crystal, symmetry, case, theory, remark, result
bulk AlAs (F-43m) in which 3.12% of the aluminum sites are occupied by tin (impurity density 6.8×10²⁰ cm⁻³), -, "neutral dopants in a periodic supercell, undoped r2SCAN lattice parameters", r²SCAN, not checked against measurements, average relative change in lattice parameter for an unconstrained cell 0.231 %; linear lattice strain per unit dopant concentration 3.38 Å³; calculated change in Eg due only to the lattice strain from the dopants 0.010 eV
N dangling bond (backed by two Si) near the interface of Si3N4 on GaN(1-100), -, "3.1 Å into the amorphous Si3N4 from interface 1, total charge 0, reaction: N• + H2 → N-H + H", r2SCAN+rVV10 + transition-state theory with a kT/h prefactor, one path at one site in one model; not checked against measurements, "log10(k_forward [s⁻¹]), ZPE included, at 125 °C 9.8; log10(k_forward [s⁻¹]), ZPE included, at 400 °C 11.3; log10 k_−1 (k_−1 in s⁻¹, reverse step, ZPE-corrected) at 125 °C 2.3; log10 k_−1 (k_−1 in s⁻¹, reverse step, ZPE-corrected) at 400 °C 6.9"
amorphous Ga-Zn-O with Ga:Zn = 2:1, -, "Ga atom (bonded to 5 O; 3.58 Å from the defect) at an O vacancy (charge +2; the missing O was bonded to 2 Ga and 1 Zn; nearest metals Zn at 1.9 Å, Ga at 1.9 Å, Ga at 3.0 Å, Zn at 3.3 Å and Ga at 3.5 Å)", HSE06 on r2SCAN geometries, such values missed their lab check; a learned potential made the glass, ⁷¹Ga quadrupole coupling C_Q (eQV_zz/h) 14.7 MHz
4H-SiC, P63mc, "Sc on Si's site next to interstitial O, 4H polytype, charge +1, spin 1, on the quasi-cubic site of Si, about C1 symmetry, nucleus: C with 1 O at 1.37 Å, 2 Si at 1.83 Å and 1 Sc at 2.48 Å, with the most spin", DD-PBE0 on HSE06 geometries, the ground state is unsure, isotropic HFCC for ¹³C 33.5 MHz; b(¹³C) (where A∥ = a + 2b) 29.1 MHz; atomic spin population (Voronoi partitioning) 0.590 electrons
(101) surface of α-cristobalite SiO₂ with 4.9 F/nm², -, "ligand transfer F* + TiBr4 → Br* + TiFBr3, which hands Br to a top Si atom (originally bonded to 3 O and 1 F), cell area 1.63 nm²", transition-state theory on HSE06-D3(BJ)//r2SCAN+rVV10, r2SCAN+rVV10 missed its lab check on barriers, "log10 of the pseudo-first-order rate constant in s⁻¹ per free site, from the gas at 1 Torr and 150 °C -10.6; log10 of the pseudo-first-order rate constant in s⁻¹ per free site, from the gas at 1 Torr and 250 °C -8.6; log10 of the pseudo-first-order rate constant in s⁻¹ per free site, from the gas at 1 Torr and 350 °C -7.2; log10 of the surface reaction rate constant in s⁻¹ at 150 °C, from the adsorbed state -3.8; log10 of the surface reaction rate constant in s⁻¹ at 250 °C, from the adsorbed state -0.8; log10 of the surface reaction rate constant in s⁻¹ at 350 °C, from the adsorbed state 1.2"
Cl diffusion along the Σ17 (410)[001] symmetric tilt grain boundary in fcc Cu, -, -, r²SCAN, this method missed its lab check, "activation energy Q for diffusion parallel to [14̄0], incl. any defect formation 1.81 eV"
corundum (Al₂O₃), -, "Mn substituting for Al, total magnetic moment 4 μB for q = 0 and 5 μB for q = -1", r²SCAN, such values missed their lab check, "reorganization energy in charge state 0, from the optimized geometry of charge state -1 1.49 eV; electron–phonon coupling strength (Huang–Rhys factor) in charge state 0, from the geometry of charge state -1 24; energy of the effective phonon mode at charge 0, 1D configuration coordinate for the 0/-1 transition 54 meV; reorganization energy in charge state -1, from the optimized geometry of charge state 0 1.58 eV; electron–phonon coupling strength (Huang–Rhys factor) in charge state -1, from the geometry of charge state 0 27; energy of the effective phonon mode at charge -1, 1D configuration coordinate for the 0/-1 transition 50 meV"
non-crystalline InGaZnO₄ formed by cooling at 3 kelvin per picosecond, -, metal with the most spin at an O vacancy holding one H (charge 0; with one electron trapped on metals), r²SCAN, not checked against measurements; a learned potential made the glass; this method's Ga and In couplings were 30 to 70% too small in two measured radicals; the isotropic part lacks core polarization; such forms are almost never the stable ones; most sites may ionize in a larger cell; some sites have a separate and much higher structure than the next lower charge's, "isotropic ⁶⁹Ga hyperfine coupling, mean over 7 sites where that is Ga 1847 MHz; lowest isotropic ⁶⁹Ga hyperfine coupling constant among 7 sites where that is Ga 1235 MHz; maximum ⁶⁹Ga A_iso over 7 sites where that is Ga 3831 MHz; 1σ spread of ⁶⁹Ga A_iso over 7 sites where that metal is Ga 913 MHz"